DFT results

With MACE-MPA-0 (machine-learned potential), we obtain for a (001)-oriented surface of monoclinic InO4Ru in P2/c (slab thickness = 10.4 Å) (remark: not the ground state) a specific surface energy of 0.87 J m-2.
With WC, we obtain for the (101) surface of CaBi2F8 in I4/mmm (10.0 Å film) (remark: doubtful: it includes the strain energy of another functional's geometry) a specific surface energy of 0.55 J m-2.
Calculations on a (010)-oriented surface of orthorhombic LaPSe in Pnma (slab thickness = 11.6 Å) with r2SCAN+rVV10 yield a specific surface energy of 1.14 J m-2.
With HSE12s, we obtain for a (11-20)-oriented surface of hexagonal AlAsC2Nb4 in P-6m2 (slab thickness = 6.4 Å) (remark: doubtful: it includes the strain energy of another functional's geometry) a specific surface energy of 2.58 J m-2.
With r2SCAN+SOC, we obtain for the (11-20) surface of Ru2PtAg in R3m (5.4 Å film) (remark: doubtful: it includes the strain energy of another functional's geometry) a specific surface energy of 2.24 J m-2.
With HSE06, we obtain for a (001)-oriented surface of monoclinic AuCsSe2Te in C2/c (slab thickness = 7.3 Å) a specific surface energy of 0.06 J m-2.
With PET-OMat-S (machine-learned potential), we obtain for a (110)-oriented surface of cubic Fe2RhTi in F-43m (slab thickness = 8.3 Å) a specific surface energy of 2.08 J m-2.
Calculations on a (10-10)-oriented surface of C14 Cr2Ti in P6_3/mmc (slab thickness = 12.5 Å) with LDA (remark: doubtful: it includes the strain energy of another functional's geometry) yield a specific surface energy of 3.29 J m-2.